Task: estimate the HSE06 result for TlPdTeO6 (P-31c).
Answer: calculated band gap including spin-orbit coupling 0.00 eV

Task: estimate the r²SCAN result for Sr$_2$Pt$_3$AlSi$_4$ (P$\bar{4}$m2).
Answer: per-atom electron population of the occupied Pt(5d) states 9.0, DOS-weighted average of E − E$_F$ over occupied Pt 5d states -4.12 eV, per-atom electron population of the occupied Al(3p) states 2.2, DOS-weighted average of E − E$_F$ over occupied Al 3p states -4.28 eV, per-atom electron population of the occupied Si(3p) states 3.1 and DOS-weighted average of E − E$_F$ over occupied Si 3p states -3.56 eV

Q: What does r²SCAN give for C$_{13}$H$_{11}$N$_3$O (P$\bar{1}$)?
A: The non-SOC r2SCAN band gap is 2.83 eV.

Experiment gives CO2 (solid, Pa-3) a refractive index of 1.41 (at 589 nm).
Task: estimate the r2SCAN+rVV10 shifted to the HSE06 gap result for CO$_2$ (R$\bar{3}$c).
Answer: RI at 589 nm (polarization ⊥ c) 1.52 and refractive index for 589 nm light polarised parallel to the c-axis 1.54

Q: What does r²SCAN give for TaNb$_6$Ni$_6$ (R$\bar{3}$m)?
A: The average Ta Bader charge is 0.46 e, the average Nb Bader charge is 0.66 e and the average Ni Bader charge is -0.74 e.

Task: estimate the r²SCAN result for MnCoNi2 (P4/mmm).
Answer: mean atomic volume 11.4 Å³ per atom

Task: estimate the r²SCAN result for Cu2Au7Ga2 (C2/m).
Answer: maximum ρλ over the transport axes 13.0 ×10⁻¹⁶ Ω m²

Task: estimate the r²SCAN result for FeRh$_2$Ir (Cmmm).
Answer: maximum ρλ over the transport axes 8.99 ×10⁻¹⁶ Ω m²